Computed values

Calculations on Rh(C2H4)2Cp adsorbed on Rh(111) precovered with 12.7 H per nm² (1.57 nm² cell) with rev-vdW-DF2 yield a q_Bader(ads) of 0.17 e, an adsorbate-induced work function change of -1.07 eV and a highest harmonic wavenumber of the adsorbate of 3117 cm^-1.

Calculations on SiH2CH3/CoSi2(111) (Si-terminated) with rev-vdW-DF2 yield a q_Bader(ads) of 0.06 e, a ΔΦ (after minus before adsorption) at one adsorbate per 1.12 nm² of -0.10 eV and a highest harmonic wavenumber of the adsorbate of 3023 cm^-1.

With r2SCAN+rVV10, we obtain for AlCl3 on InP(100)(2×2) terminated by P dimers carrying one H per dimer (molecular adsorbate, areal density 0.72 nm⁻²) a total Bader charge summed over the adsorbate atoms, net of nuclear charge of -0.09 e and a ΔE_vac on adsorption of 0.71 eV.

With r2SCAN+rVV10, we obtain for NO on amorphous Al2O3 bearing 7.2 nm⁻² F (molecular adsorbate, areal density 0.90 nm⁻²) (remark: one small patch, and a learned potential made the glass; the surface is metastable, as it has a lower form) a total Bader charge summed over the adsorbate atoms, net of nuclear charge of 0.00 e, a ΔE_vac on adsorption of -0.39 eV and a modulus of the adsorbate's Hirshfeld-projected spin magnetic moment of 0.93 μB.

With rev-vdW-DF2, we obtain for CH3C(CH)CHC(CH2)CH3 adsorbed on Ru(10-15) a q_Bader(ads) of -0.78 e, a ΔΦ (after minus before adsorption) at one adsorbate per 1.35 nm² of -0.61 eV and a highest harmonic wavenumber of the adsorbate of 3063 cm^-1.

With r2SCAN+rVV10, we obtain for atomic Cl adsorbed on fluorinated rutile TiO2(110), with 5.2 terminal F and 5.2 bridging F per nm² (coverage of 0.87 × 10¹⁴ cm⁻²) (remark: a self-trapped state could be lower; the gap nearly closes, so it's sensitive to the cell and method; the surface is metastable, as it has a lower form; a bond of the surface opens) a total Bader charge summed over the adsorbate atoms, net of nuclear charge of -0.45 e, a ΔE_vac on adsorption of -0.17 eV and a modulus of the adsorbate's Hirshfeld-projected spin magnetic moment of 0.00 μB.

With r2SCAN+rVV10, we obtain for InMe3 adsorbed on GaN(0001), with OH on three in four of the top Ga atoms and H2O on the rest (molecular adsorbate, areal density 0.95 nm⁻²) (remark: the slab has an unscreened polarization field; the surface is metastable, as it has a lower form; a bond of the surface opens) a total Bader charge summed over the adsorbate atoms, net of nuclear charge of -0.03 e and a ΔE_vac on adsorption of 0.54 eV.

With rev-vdW-DF2, we obtain for Ti(C6H6) adsorbed on Al-terminated γ-TiAl(110) a q_Bader(ads) of 0.37 e, a ΔΦ (after minus before adsorption) at one adsorbate per 1.37 nm² of -0.44 eV and a highest harmonic wavenumber of the adsorbate of 3110 cm^-1.